First-principles data

At the SevenNet-0 (machine-learned potential) level, wurtzite InSb [P63mc] (applied [0001]–[1-100] shear of +1.5%) shows an energy relative to the unstrained cell of 0.291 meV/atom and a shear stress of 0.170 GPa.